Calculated properties

Task: estimate the RPBE ΔSCF on r2SCAN+rVV10 geometries result for a Cl atom (bonded to 3 W of the surface) of reacted MoO2Cl2 (split into ClMoO2 (on W) and Cl (on W)) on bare W(110) (coverage 0.88 per nm²) (remark: not checked against measurements; other products may be lower).
Answer: chemical shift of the chlorine 2p3/2 binding energy relative to chlorine bonded to molybdenum in MoO2Cl2 vapour, corrected by adding the work function of the adsorbate-free surface -2.17 eV

Task: estimate the DD-r2SCAN result for a defect pair of an O interstitial and H at an interstitial site (O_i–H_i) in alpha-quartz silica (spin magnetic moments of 1 and 0 μB in charge states 0 and -1, respectively, metastable in charge state 0) (remark: other motions may carry the capture; the carrier moves to other atoms on the way, and a lower barrier may exist; one vibration describes it poorly; such barriers missed their lab check, and real ones can be far lower).
Answer: hole capture barrier from Marcus theory (initial charge state -1) 0.28 eV

Q: What does HSE06 give for V_O + N near the interface of a-HfO2 on a-InGa3Zn2O8 (at a depth of 2.5 Å in amorphous InGa3Zn2O8 from interface 1) (remark: one site in one model; includes a wider rearrangement of the stack; a lower structure may be missing; not checked against measurements)?
A: The binding energy of N relative to a free N atom (positive if bound), charge state +2 before and after binding is 2.53 eV.

Task: estimate the r2SCAN+rVV10 result for an unsupported 6-cation-layer (001) slab cleaved from ferroelectric o-Hf0.5Zr0.5O2 (Pca21) (polar axis along c, alternating Hf/Zr layers, 3 F⁻ added to the positive face and 3 F substituted for O on the negative face per 1×2 cell (53 Å²)) (remark: not checked against measurements; it may have no barrier to the lower form; only metastable).
Answer: mean bond length of fluorine with 2 cation neighbours on the negatively polarised face 2.17 Å, average Bader charge of F bonded to 2 cations at the negative polar face -0.76 e, mean bond length of oxygen with 2 cation neighbours on the negatively polarised face 1.97 Å, average Bader charge of O bonded to 2 cations at the negative polar face -1.22 e, mean bond length of oxygen with 3 cation neighbours on the negatively polarised face 2.15 Å and average Bader charge of O bonded to 3 cations at the negative polar face -1.33 e

Task: estimate the ωB97M-V//PBE0-D3(BJ) result for gaseous VI2.
Answer: broken-symmetry doublet–quartet energy difference, E(BS doublet) − E(quartet) 80.6 kJ/mol

Task: estimate the HSE06 result for a defect pair of Fe at an interstitial site and a substitutional Ge dopant (Fe_i–Ge_Si) in c-silicon (charge +1, spin 3/2, about Cs symmetry, nucleus: Fe with 9 Si at 2.41 to 2.79 Å and 1 Ge at 2.83 Å, part of the defect and with the most spin) (remark: transition-metal guests' couplings missed their lab check; the orbital term is left out, and may be large).
Answer: ⁵⁷Fe hyperfine coupling constant A_1 (principal values A_1, A_2, A_3 in order of increasing magnitude) -10.0 MHz, ⁵⁷Fe hyperfine principal value of intermediate magnitude -16.5 MHz, largest-magnitude principal component of A(⁵⁷Fe) -17.1 MHz and ⁵⁷Fe Fermi contact hyperfine term due to core spin polarization -30.0 MHz

Task: estimate the TASK on r2SCAN geometries result for SnO2 (tetragonal, P42/mnm) with 4.17% W occupancy of the Sn site (1.1×10²¹ cm⁻³) (non-SOC calculation, ordered array of neutral impurities, host at its undoped r2SCAN lattice constants) (remark: not checked against measurements; dopant states pin the Fermi level, so the carrier count is an estimate).
Answer: mean energy of the minority-spin W d level in the conduction band (above the valence band edge) 5.15 eV, bottom of the minority-spin W d level in the conduction band (above the valence band edge) 4.62 eV, top of the minority-spin W d level in the conduction band (above the valence band edge) 5.55 eV, filling fraction of the minority-spin W d level resonant with the conduction band 0.0 % and share on W of the minority-spin W d level in the conduction band 59 %

Q: What does r²SCAN give for chlorine impurity at the CSL Σ3 (112)[1-10] symmetric tilt boundary in face-centred cubic rhodium (on a Rh site at a distance of 0.5 Å from the grain boundary plane, 1 solute atom per 0.71 nm² of boundary) (remark: this method missed its lab check)?
A: The impurity segregation energy with respect to the substitutional position in bulk Rh (negative = attractive) is -1.07 eV.

Q: What does r2SCAN+rVV10 give for cation-codoped polar orthorhombic HfO2 containing La (12.5% of cation sites) and Mo (6.25% of cation sites) (0 GPa, Hf26La4Mo2O64 quasirandom supercell, single configuration) (remark: not checked against measurements)?
A: The cell parameter a is 5.326 Å, the lattice parameter b is 5.106 Å and the c-axis lattice constant is 5.123 Å.

Task: estimate the rev-vdW-DF2//r2SCAN+rVV10 result for SiHMe3 adsorbed on bare monoclinic ZrO2(-111) (coverage 0.75 × 10¹⁴ cm⁻², molecular state) (remark: not checked against measurements; at best metastable, as a reacted form is lower in r2SCAN+rVV10).
Answer: E_ads (negative for stable adsorption) -0.73 eV

Task: estimate the r2SCAN-D4//PBE0-D3(BJ) result for the gas-phase reaction [CdEt2]2 → 2 CdEt2 (remark: not checked against measurements; the dimer is a loose pair).
Answer: heat of dissociation at 298 K 34.2 kJ/mol

Task: estimate the HSE06 result for a Si vacancy (V_Si) near the interface of SiO2 with the polar basal faces of 4H-SiC (4H-SiC(000-1)/SiO2, C face, interface 2, 1.3 Å inside the SiC, site coordination 4 C) (remark: one site in one model; the defect moves or rebonds away from this site).
Answer: total spin magnetization in charge state -2 0.00 μ_B and d_min(C–C) across the vacancy, q = -2 1.59 Å